First-principles data

Task: estimate the HSE06 hybrid DFT result for TiNbNi8Ga2 (P-1).
Answer: E_mix (ref. TiNi₄Ga and NbNi₄Ga, both C2/m) 0.840 meV/atom